DFT results

- non-crystalline C₀.₅Si₀.₅ (mass density 2.539 g cm⁻³): r2SCAN+rVV10 (remark: a learned potential made the glass; the glass is under strong stress; this method failed its lab check; its conductivities tend to be low) κ_AF(600 K) 1.49 W/m·K
- non-crystalline B₄₂Si₃₀N₁₉O₉ (mass density 2.638 g cm⁻³): r2SCAN+rVV10 (remark: a learned potential made the glass; this method failed its lab check; its conductivities tend to be low) AF thermal conductivity at room temperature 1.02 W/m·K, thermal diffusivity (300 K) 0.458 mm²/s
- non-crystalline Te₄₅Ge₃₄S₂₁: r2SCAN with HSE06's shift (remark: a learned potential made the glass; this method failed a lab check: Tauc gap, between like materials) theoretical band gap energy by the Tauc method 0.661 eV
- non-crystalline Hf₁₈.₁₈La₁₈.₁₈O₆₃.₆₄, Nᵢ defect, site-averaged: r2SCAN (remark: the same calculation in HSE06 failed its lab check; a learned potential made the glass) (0/-3) charge transition level above the VBM 1.91 eV
- non-crystalline Te₅₃Sb₃₃In₁₄: r2SCAN with HSE06's shift (remark: a learned potential made the glass; this method failed a lab check: Tauc gap, between like materials) theoretical band gap energy by the Tauc method 0.608 eV
- amorphous Si78Mg22 oxide: r2SCAN+rVV10 (remark: a learned potential made the glass) electronic contribution to the dielectric constant 2.20, static dielectric constant κ 4.45
- non-crystalline O₆₀Sr₂₀Ti₂₀, Hᵢ defect, average over sites, Fermi level at the valence band maximum, referenced to the H₂ molecule: HSE06 (remark: this method failed its lab check; a learned potential made the glass; the carrier often lies away from the defect) formation energy in charge state 0 0.41 eV
- non-crystalline ZnO-MgO-SnO₂ (molar ratio 64:30:6): r2SCAN+rVV10 (remark: a learned potential made the glass) mass density ρ_m 4.926 g/cc, E 103.997 GPa, average cation coordination number 4.306, bond length (mean) 1.995 Å, ΔE_f -1.934 eV atom⁻¹